GGA-PBEsol predicts that AgHfSc (P2_1/m) has a density of states within about 0.4 eV of the Fermi energy of 0.869 states/eV per atom.
BEEF-vdW predicts that Cu2W (I4/mmm) has a lowest Γ-point phonon frequency excluding acoustic modes (imaginary reported as negative) of 133.6 cm⁻¹.
r²SCAN predicts that CdMgSTe (R3m) (-1% biaxial strain parallel to (0001)) has a strain component in the direction normal to (0001) of 0.755 %.
HISS gives As2In4NP (R3m) (uniaxial strain ∥ [1-100]: -1%) a mean atomic volume of 24 Å³ per atom.
r²SCAN gives Cu2CaSnSe3S (Cm) a heat of formation of -0.8 eV per atom.
GGA-PBEsol predicts that AcSBr (P4/nmm) has a θD^el of 183.6 K.
DFT-LDA predicts that AlGa2N2P (P3m1) (+2% biaxial strain parallel to (11-20)) has a density of states within about 0.2 eV of the Fermi energy of 0.086 states/eV per atom.
PET-OMAD-S+D3(BJ) (machine-learned potential) predicts that AsCdGaS (R3m) (remark: without LO-TO splitting) has an ω_max(Γ) of 324 cm⁻¹.